Crystal; Case; Theory; Calculated initial band gap Eg of the thin slab with its surface states [eV]; E_HOMO (slab, vs. vacuum, before reaction) [eV]; Lowest unoccupied eigenvalue of the slab prior to the step (E_vac = 0) [eV]; Calculated gap between the highest occupied and lowest unoccupied levels of the reacted thin slab (surface states included, any gaseous product removed) [eV]; Slab HOMO energy vs. vacuum after reaction (any gas-phase product removed) [eV]; Slab LUMO energy relative to vacuum after the reaction step (any gaseous product removed) [eV]
α-cristobalite SiO2(101) with 4.9 single silanols per nm²; "reaction O-SiH(NMe2)2* + glycol → O-SiH(NMe2)(OCH2CH2OH)* + HNMe2 (co-reactant's ligand exchange; following O-H* + SiH(NMe2)3 → O-SiH(NMe2)2* + HNMe2; the grafted Si is bonded to one O of the surface), 1.63 nm² cell"; HSE06-D3(BJ)//r2SCAN+rVV10; 5.27; -6.13; -0.86; 5.53; -6.30; -0.78